DFT results

According to rev-vdW-DF2, the reaction N2H4* + O* → NH2NH* + OH* on Ru(10-15) (remark: this method missed its lab check; the barrier may be too low, as DFT didn't follow the whole path) has a transition-state energy relative to the separately adsorbed reactants of 0.69 eV.
At the r2SCAN+rVV10//rev-vdW-DF2 level, the reaction Mo(PhMe)* + O* → Mo(cyclo[C(CH2)CHCHCHCHCH])* + OH* on Mo(110) (remark: the same calculation in rev-vdW-DF2 missed its lab check; the barrier may be far too high, as the path may not begin at the reactant's lowest pose) shows a transition-state energy relative to the separately adsorbed reactants of 2.04 eV.
According to RPBE//rev-vdW-DF2, the reaction Al(CH3)3* + RhCl(CO)2* → Al(CH3)3Cl* + Rh(CO)2* on Rh(111) (remark: only an estimate, as no saddle converged) has a transition-state energy relative to the separately adsorbed reactants of 0.95 eV.
According to rev-vdW-DF2, the reaction Ir(Me-amd)* + O* → Ir* + CH3NC(CH3)(O)NCH3* on Ir(111) (Me-amd: N,N'-dimethylacetamidinate) (remark: this method missed its lab check; the saddle is only one stage's, and another may be higher; DFT didn't follow the whole path) has a transition-state energy relative to the separately adsorbed reactants of 1.54 eV.